| compound | symmetry | case | functional | remark | result | lab value |
|---|---|---|---|---|---|---|
| NbTiSr2O6 | P4/mmm, no. 123 | - | DFT-LDA | - | lattice constant a 5.540 Å; lattice constant c 3.932 Å; density 5.669 g/cm³; mean distance to the nearest neighbour 2.116 Å | - |
| Ru2CaSrO6 | P4/mmm, no. 123 | - | MACE-MPA-0 (machine-learned potential) | - | lowest optical phonon at the zone centre (negative if imaginary) -107.8 cm⁻¹ | - |
| fluorite thorium oxide | - | -1% isotropic strain within the (001) plane | r²SCAN | - | density 10.12 g/cm³; mean distance to the nearest neighbour 2.415 Å; shortest distance from Th to its first shell of neighbours 2.415 Å; longest distance from Th to its first shell of neighbours 2.415 Å; strain normal to the (001) plane 0.629 % | unstrained ThO2 (face-centred cubic, Fm-3m): density = 10.05 g/cm³ (calculated from lattice constant) |
| BiRbK2Cl6 | Fm-3m, no. 225 | under 4.5 GPa | GGA-PBEsol | - | volume 31 Å³/atom | - |
| 2H-barium manganite | P63/mmc, no. 194 | (10-10) biaxial strain, ε_∥ = +2%, ε_⊥ = 0 | GGA-PBEsol | not the ground state | mean distance to the nearest neighbour 2.098 Å; shortest distance from Mn to its first shell of neighbours 1.911 Å; longest distance from Mn to its first shell of neighbours 1.913 Å | - |
| RuMoRbAs2 | I-4m2, no. 119 | ε_[110] = +2.4%, uniaxial | AM05 | - | calculated band gap 0.0 eV | - |
| TaWMo2Se8 | Cm | - | PBE+D3(BJ) | - | lattice constant a 25.90 Å; lattice constant b 3.318 Å; lattice constant c 5.753 Å; density 8.188 g/cm³; mean distance to the nearest neighbour 2.542 Å; β of the conventional cell 102.8 ° | - |
| GaAuSSe | Cm, no. 8 | - | r²SCAN+D3(BJ) | doubtful: it includes the strain energy of another functional's geometry | energy of formation -0.2 eV/atom | - |
| HgPbTe2 | R3m, no. 160 | - | HSE06@PBE | - | calculated smallest direct gap 1.198 eV | - |
| Ti2VHfO8 | Pmm2, no. 25 | - | r²SCAN | - | volume 10 Å³/atom | - |
| BiPtBa | P-6m2, no. 187 | under 2 GPa | WC | - | volume 29 Å³/atom | - |
| Si3C2Ge | P3m1 | - | PET-MAD-S 1.6 (machine-learned potential) | - | lowest optical phonon at the zone centre (negative if imaginary) 113.4 cm⁻¹ | - |
| Ti3ZrO8 | P1, no. 1 | - | rigid-ion Morse (force field) | doubtful | volume 12 Å³/atom | - |
| VMnO2S2 | Pm, no. 6 | under 4 GPa | GGA-PBEsol | - | net moment 0.4 μB/atom | - |
| GeMoO5 | Pmn21 | +1.5% uniaxial strain along [010] | PET-OMat-S (machine-learned potential) | - | volume 13 Å³/atom | - |
| In7PAs3Sb3 | Imm2, no. 44 | -3% isotropic strain within the (001) plane | GGA-PBE | - | longest distance from As to its first shell of neighbours 2.680 Å; strain normal to the (001) plane 3.132 % | - |
| ScTaO4 | Cmmm | -3% biaxial strain in the (100) plane, other dimensions held | GGA-PBEsol | - | energy relative to the unstrained cell 39.53 meV/atom; mean in-plane stress, positive in tension -18.79 GPa | - |
| ZnCd2Te3 | Imm2, no. 44 | -2% isotropic strain within the (010) plane | HSE06@PBE | - | calculated smallest direct gap 1.571 eV | - |
| In5P3As2 | R3m, no. 160 | - | GFN1-xTB (tight binding) | - | shear modulus (Hill average) 19.40 GPa; Young's modulus (Hill average) 52.64 GPa; elastic constant C11 91.56 GPa; elastic constant C12 48.08 GPa; elastic constant C13 43.10 GPa; elastic constant C33 99.39 GPa | - |
| Al2GaSc2N5 | R-3m, no. 166 | - | DFT-LDA | - | volume 9 Å³/atom | - |
| W2Nb | I4/mmm, no. 139 | +1.6% isotropic strain within the (001) plane | GGA-PBE | - | lowest optical phonon at the zone centre (negative if imaginary) 147.2 cm⁻¹ | - |
| stannite Cu2HgSiTe4 | I-42m | - | PET-MAD-S 1.6 (machine-learned potential) | - | volume 28 Å³/atom | - |
| ZrHfN2 | C2/m, no. 12 | shear strain of +2.4% between the [100] and [010] directions | GGA-PBEsol | - | density of states within about 0.2 eV of the Fermi level 0.248 states/eV per atom; energy relative to the unstrained cell 3.009 meV/atom; shear stress 3.478 GPa | - |
| Cd2SeTe | R3m, no. 160 | +1% isotropic strain within the (0001) plane | HSE06@PBE | - | calculated band gap 0.8 eV | - |